compound, case, theory, remark, "core-level S 2p3/2 binding energy (from the Fermi level, calibrated to one measured line) [eV]"
"H/Ru(0001) (1 ML, fcc hollow)", "S atom (bonded to 2 O, and to 2 Ru of the surface) of intact adsorbed SO2, surface coverage 0.99 nm⁻²", PBEsol ΔSCF on r²SCAN+rVV10 geometries, a bond of the surface opens, 164.92